First-principles data

Compound; System; Functional; Remark; Result
an isolated pair of neutral Y and Ir atoms; lowest electronic state found, relative to the separate atoms; scalar-relativistic Hartree-Fock; "not checked against measurements; lacks spin-orbit coupling, which matters here"; "interaction energy ΔE_int at 1.1 Å 142.9 eV; interaction energy ΔE_int at 1.2 Å 87.90 eV; interaction energy ΔE_int at 1.3 Å 53.71 eV; interaction energy ΔE_int at 1.4 Å 32.24 eV; interaction energy ΔE_int at 1.5 Å 18.81 eV; interaction energy ΔE_int at 1.6 Å 10.55 eV"
an isolated pair of neutral S and Rb atoms; lowest electronic state found, relative to the separate atoms; scalar-relativistic CCSD(T); not checked against measurements; "interaction energy ΔE_int at 0.5 Å 1181.8 eV; interaction energy ΔE_int at 0.6 Å 666.5 eV; interaction energy ΔE_int at 0.7 Å 412.4 eV; interaction energy ΔE_int at 0.8 Å 272.3 eV; interaction energy ΔE_int at 0.9 Å 183.9 eV; interaction energy ΔE_int at 1 Å 123.9 eV"
isolated neutral Rb–Sb atom pair; most stable electronic state found, E = 0 for the dissociated atoms; scalar-relativistic r2SCAN; not checked against measurements; "interaction energy ΔE_int at 0.7 Å 958.4 eV; interaction energy ΔE_int at 0.8 Å 582.1 eV; interaction energy ΔE_int at 0.9 Å 362.9 eV; interaction energy ΔE_int at 1 Å 235.7 eV; interaction energy ΔE_int at 1.1 Å 158.4 eV; interaction energy ΔE_int at 1.2 Å 108.8 eV"
isolated neutral Cr–Pb atom pair; most stable electronic state found, E = 0 for the dissociated atoms; scalar-relativistic MP2; not checked against measurements; "interaction energy ΔE_int at 0.45 Å 3480.8 eV; interaction energy ΔE_int at 0.6 Å 1388.9 eV; interaction energy ΔE_int at 0.7 Å 785.1 eV; interaction energy ΔE_int at 0.8 Å 466.8 eV; interaction energy ΔE_int at 0.9 Å 291.6 eV"
isolated neutral Mo–Tc atom pair; most stable electronic state found, E = 0 for the dissociated atoms; scalar-relativistic r2SCAN; "not checked against measurements; r2SCAN's free Tc atom has a configuration that isn't the lowest in CCSD(T)"; "interaction energy ΔE_int at 1.6 Å 2.315 eV; interaction energy ΔE_int at 1.8 Å -2.112 eV; interaction energy ΔE_int at 2 Å -2.771 eV"
isolated neutral H–Bi atom pair; most stable electronic state found, E = 0 for the dissociated atoms; scalar-relativistic Hartree-Fock; not checked against measurements; "interaction energy ΔE_int at 0.07 Å 8886.5 eV; interaction energy ΔE_int at 0.1 Å 5055.4 eV; interaction energy ΔE_int at 0.125 Å 3445.2 eV; interaction energy ΔE_int at 0.15 Å 2453.0 eV; interaction energy ΔE_int at 0.2 Å 1370.2 eV; interaction energy ΔE_int at 0.25 Å 852.2 eV"
isolated neutral P–Ar atom pair; most stable electronic state found, E = 0 for the dissociated atoms; scalar-relativistic MP2; not checked against measurements; "interaction energy ΔE_int at 0.45 Å 903.6 eV; interaction energy ΔE_int at 0.5 Å 674.1 eV; interaction energy ΔE_int at 0.6 Å 404.9 eV; interaction energy ΔE_int at 0.7 Å 264.3 eV; interaction energy ΔE_int at 0.8 Å 181.8 eV; interaction energy ΔE_int at 0.9 Å 124.9 eV"
an isolated pair of neutral Ge and Hf atoms; lowest electronic state found, relative to the separate atoms; scalar-relativistic CCSD(T); "not checked against measurements; lacks spin-orbit coupling, which matters here; less sure, as one determinant describes the pair poorly"; "interaction energy ΔE_int at 1.6 Å 10.99 eV; interaction energy ΔE_int at 2 Å -0.762 eV"
isolated neutral V–Ba atom pair; most stable electronic state found, E = 0 for the dissociated atoms; scalar-relativistic r2SCAN; not checked against measurements; "interaction energy ΔE_int at 0.7 Å 636.5 eV; interaction energy ΔE_int at 0.8 Å 399.5 eV; interaction energy ΔE_int at 0.9 Å 258.6 eV"
isolated neutral Ti–Rb atom pair; most stable electronic state found, E = 0 for the dissociated atoms; scalar-relativistic MP2; not checked against measurements; "interaction energy ΔE_int at 0.4 Å 2721.5 eV; interaction energy ΔE_int at 0.45 Å 1920.0 eV; interaction energy ΔE_int at 0.5 Å 1401.4 eV; interaction energy ΔE_int at 0.6 Å 812.6 eV; interaction energy ΔE_int at 0.7 Å 501.8 eV; interaction energy ΔE_int at 0.8 Å 317.2 eV"
an isolated pair of neutral N and W atoms; lowest electronic state found, relative to the separate atoms; scalar-relativistic ωB97M-V; not checked against measurements; "interaction energy ΔE_int at 0.5 Å 771.4 eV; interaction energy ΔE_int at 0.6 Å 424.4 eV; interaction energy ΔE_int at 0.7 Å 238.5 eV"
isolated neutral Zn–Mo atom pair; most stable electronic state found, E = 0 for the dissociated atoms; scalar-relativistic MP2; not checked against measurements; "interaction energy ΔE_int at 2.2 Å 0.570 eV; interaction energy ΔE_int at 2.4 Å -0.067 eV; interaction energy ΔE_int at 2.6 Å -0.286 eV"